Calculations on the neutral In self-interstitial (In_i) in Y6PdIn2 (P-62m) (27-atom cell, from the pure elements) with r²SCAN yield an energy of formation of 0.0 eV.
Calculations on a neutral Si-on-Sn antisite (next to 2 C) in Sn2Si5C6Ge (P1) (28-atom cell, from the pure elements) with r²SCAN yield an energy of formation of -1.7 eV.